Simulation summary

Within r2SCAN+SOC, the (110) surface of RhSn2 (Fm-3m) (11.2 Å film) (remark: doubtful: it includes the strain energy of another functional's geometry) is found to have a surface energy per unit area of 0.95 J/m^2.